Computed values

r2SCAN+D3(BJ)-ATM+SOC run on CIN (R3m) finished: computed band gap Eg = 4.42 eV
LDA run on Sc5CoGa4 (P4/mmm), -1% biaxial strain in the (001) plane finished: magnetization M = 0.04 Bohr magnetons per atom
SCAN+rVV10 run on GaBN2 (P-4m2), +1% uniaxial strain along [110] (remark: doubtful: the result may have an error that comes from the set-up or the analysis) finished: harmonic average of the effective mass of holes over crystal directions = 0.562 m0
PBEsol run on Cu2MnSn (Fm-3m), spins parallel finished: magnetization M = 0.94 Bohr magnetons per atom; vs lab value: Cu2MnSn (L2_1, Fm-3m): saturation moment per atom 1.03 μB
HSE06+D3 run on C2N4O4Te3 (C2/c), +3% uniaxial strain along [100] finished: atomic volume = 19.2 Å3/atom
PBEsol run on IrNi5 (C2/m), -1.6% axial strain in the [001] direction finished: atomic volume = 11.0 Å3/atom
TPSS run on Sc2PtAl4Si2 (I4/mmm) (remark: doubtful: it includes the strain energy of another functional's geometry) finished: formation enthalpy = -0.64 eV atom⁻¹
LDA run on MnNiZn6 (I4/mmm), at 6 GPa finished: magnetization M = 0.00 Bohr magnetons per atom
PBEsol run on LaInGa (P63/mmc) finished: atomic volume = 24.8 Å3/atom
PBEsol run on Zn2HfSiO6 (R3) (remark: doubtful) finished: harmonic average of the effective mass of holes over crystal directions = 3.864 m0
HSE03 run on CaPdP (Pmc2_1) finished: atomic volume = 19.8 Å3/atom
r²SCAN run on W6PtAl (P4/mmm) finished: DOS within ~0.2 eV of EF = 0.530 states/eV per atom